| Formula | System | Method | Remark | Proportion of the band due to the named motion [%] |
|---|---|---|---|---|
| hydroxylated monoclinic HfO2(-111), with 2.3 terminal OH and 2.3 bridging OH per nm² | band of the skeletal bend at Hf bonded to five O (mixed with the Hf-O stretch of O bonded to two Hf; skeletal bend at Hf bonded to seven O; the higher in wavenumber of 2 such; one mode per cell) at the reacting site after the step O-H* + Hf(OMe)4 → O-Hf(OMe)3* + MeOH, 1.3 nm² cell | r²SCAN+rVV10 | the product may have lower forms | 35 |
| Si(001)-(2×1):H surface (termination intact outside the sites involved) | band of the symmetric stretch of H bonded to B and Si (mixed with the antisymmetric stretch of H bonded to B and Si; one mode per cell) at the reacting site after the step B2H6(g) → BH3* + BH3(g) (at the two atoms of one dimer (bare Si and bare Ge)), 2.4 nm² cell | r²SCAN+rVV10 | the product may have lower forms | 62 |
| α-cristobalite SiO2(101) with 4.9 single silanols per nm² | band of the rock of CH3 bonded to N (the 3rd highest in wavenumber of 4 such; one mode per cell) at the reacting site after the step O-H* + SiMe2(NMe2)2 → O-SiMe2(NMe2)* + HNMe2, 1.6 nm² cell | r²SCAN+rVV10 | the product may have lower forms | 75 |
| AlN(10-10), with one NH2 on each top Al and one H on each top N | band of the skeletal bend at N bonded to two C and Hf (mixed with the rock of CH3 bonded to C; antisymmetric Hf-N stretch of N bonded to two C and Hf; one mode per cell) at the reacting site after the step N-H* + Hf(NEtMe)4 → N-Hf(NEtMe)3* + HNEtMe, 0.9 nm² cell | r²SCAN+rVV10 | noisy force constants; the product may have lower forms | 34 |
| hydroxylated hexagonal La2O3(0001), with 10.0 OH per nm² | band of the bend of OH bonded to three La (mixed with the bend of OH bonded to two La; the 4th highest in wavenumber of 6 such; 5 modes per cell), 1.2 nm² cell | r²SCAN+rVV10 | one of several forms of this termination | 70 |
| amorphous Ta2O5 with 4.7 OH/nm² | band of the torsion of OH bonded to Ta (mixed with the Ta-O stretch of OH bonded to Ta; one mode per cell), 1.3 nm² cell | r²SCAN+rVV10 | one small patch, and a learned potential made the glass | 72 |
| clean Si0.75Ge0.25(001)-2×1 | band of the rock of GeH3 bonded to Si (mixed with the motion of the slab's own bonds; 2 modes per cell) at the reacting site after the step GeH4(g) → GeH3* + H* (at the two atoms of one dimer (bare Si and bare Si)), 2.4 nm² cell | r²SCAN+rVV10 | the product may have lower forms | 71 |
| (0001)-oriented β-Si3N4 with 6.0 NH2 and 6.0 NH surface species per nm² | band of the umbrella of CH3 bonded to N (mixed with the antisymmetric deformation of CH3 bonded to Si; 2 modes per cell) at the reacting site after the step N-H* + SiMe3(NMe2) → N-SiMe2(NMe2)* + CH4, 1.5 nm² cell | r²SCAN+rVV10 | the product may have lower forms | 73 |
| bare Cu(111) | band of the twist of CH2 bonded to C and S (mixed with the rock of CH3 bonded to C; the lower in wavenumber of 2 such; one mode per cell) at the reacting site after the step EtSH → SEt* + H* (EtSH dissociates at a bond to H), 0.9 nm² cell | r²SCAN+rVV10 | the product may have lower forms | 45 |
| otherwise H-terminated Ge(110) | band of the bend of H bonded to Ge and Si (the higher in wavenumber of 2 such; one mode per cell) at the reacting site after the step SiH3* → SiH* + H2(g) (at two bonded surface atoms (Ge-SiH3 and Ge-H)), 1.4 nm² cell | r²SCAN+rVV10 | the product may have lower forms | 71 |
| hydroxylated α-Al2O3(0001), with 15.3 bridging OH per nm² | band of the antisymmetric Mo-O stretch of O bonded to two Al and Mo (mixed with the bend of OH bonded to two Al; skeletal bend at Al bonded to six O; one mode per cell) at the reacting site after the step O-H* + O-MoF5* → (O)2MoF4* + HF (earlier: MoF6 binds at O-H and loses F as HF), 1.4 nm² cell | r²SCAN+rVV10 | the product may have lower forms; less sure, as it couples to atoms that were held | 32 |
| H/Si0.5Ge0.5(100)-(2×1) with two H per dimer (one on each atom) | band of the bend of SiH bonded to three Ge (mixed with the bend of SiH bonded to two Ge and Si; 2 modes per cell) at the reacting site before the step Si-H* + Hf(NMe2)4 → Si-Hf(NMe2)3* + HNMe2, 1.2 nm² cell | r²SCAN+rVV10 | one random arrangement of the alloy | 76 |